Computed values

| formula | symmetry | case | method | remark | result |
|---|---|---|---|---|---|
| Rb3Ta(O2)4 | I-42m | at 300 K | DFT-r2SCAN | - | heat capacity weighted anharmonic linewidth percent of frequency 5.7 |
| ordered Mg0.5Zn0.5Se | Pmn21 | Mg self-interstitial | r2SCAN+rVV10 with HSE06 band edges | further charges may be stable | transition level above valence band (+2/0) 1.93 eV; transition level below conduction band (+2/0) 1.08 eV |